When molybdenum impurity atoms dissolved in CuAl2 [I4/mcm] (rich conditions defined by equilibrium with the elemental solids or by vacancy formation energies falling to zero, other intermetallic or compound phases disregarded) is calculated with RPBE on r²SCAN geometries (remark: the same calculation in r2SCAN missed its lab check), the activation energy for Al-vacancy-mediated diffusion at equilibrium under Cu-rich conditions, referenced to the most stable site is 1.87 eV and the Q (V_Al mechanism, equilibrium, Al-rich, from the most stable site) is 2.29 eV.

When the point defect Zr_B in c-BN (1×10²⁰ cm⁻³ of defects in the +1 charge state, neglecting phonon-carrier scattering) is calculated with r²SCAN + T-matrix and Boltzmann transport (remark: this method missed its lab check on dopants that give free carriers; the defect's scattering is probably a little low), the κ_lat at 300 K with the defect modeled as a pure force-constant perturbation is 297 W m⁻¹ K⁻¹.

We ran PBE0-D3(BJ) on r²SCAN+rVV10 geometries on the reaction Si-N + HF → Si-F + H-N of one molecule with one Si-N bond in amorphous SiBCN with 8 at.% H (Si28B24N54C8H10 model) (one typical bond, r = 1.78 Å, θ(Si–N–Si) = 111°/122° to it, nearest neighbors of attacked Si: 4 N, of leaving N: 3 Si) (remark: the same calculation in r2SCAN+rVV10 missed its lab check on reaction energies; the glass is a bond-switching model; this glass's gap and easiest reactions may be those of defects) and found that its reaction energy relative to the gas-phase molecule and the pristine glass (negative = exothermic) is -0.64 eV.

We ran HSE06 on r²SCAN geometries on a Zn atom (bonded to 4 O; to 5 O without the defect; 3.17 Å from the defect) at an O vacancy holding two H (charge 0; as two H on metals; the missing O was bonded to 3 In and 1 Zn; nearest metals In at 2.0 Å, In at 2.5 Å, Zn at 2.5 Å, In at 2.7 Å and In at 2.8 Å) in amorphous InGaZnO_x (In/Ga/Zn molar ratio 5/1/3) (remark: such values missed their lab check; a learned potential made the glass; includes a lasting rearrangement of the glass) and found that its zinc-67 quadrupolar coupling C_Q is 26.4 MHz.

We ran r²SCAN-D4//ωB97X-D3(BJ) on the gas-phase dissociative electron attachment e⁻ + MoOCl(NMe2) → MoO(NMe2)⁻ + Cl (remark: not checked against measurements; a ground state's spin is unsure) and found that its thermochemical threshold Eth(0 K) is 3.88 eV.

When h-BN-like GaN with 33.3% Gd substitution on the cation sublattice, layers constrained to be planar (zero pressure, one Ga32Gd16N48 SQS) is calculated with r²SCAN+rVV10 (remark: not checked against measurements), the a-axis length is 3.551 angstrom and the lattice parameter c is 4.903 angstrom.

We ran r²SCAN+rVV10 on (1,3-cyclohexadiene)(p-cymene)ruthenium adsorbed on amorphous Si3N4 with 4.3×10¹⁴ cm⁻² NH2 and 4.3×10¹⁴ cm⁻² NH (1.16 nm² of surface per supercell) (remark: one patch of a glass that a learned potential made; the slab has a lower form) and found that its nearest-neighbor distance from the molecule's H to surface N is 2.40 angstrom, its maximum relative elongation of the molecule's Ru–C bonds on adsorption is 3 % and its q_Bader of the adsorbed molecule is -0.01 e.

We ran r²SCAN+rVV10 on Hf(NMe2)4 adsorbed on bare AlN(10-10) (adsorbed as the whole molecule, 0.59 per square nanometre) (remark: not checked against measurements; partly dissociated, with a bond stretched by over 18%) and found that its adsorption energy, defined as E(adsorbate/surface) − E(surface) − E(free adsorbate) is -5.75 eV.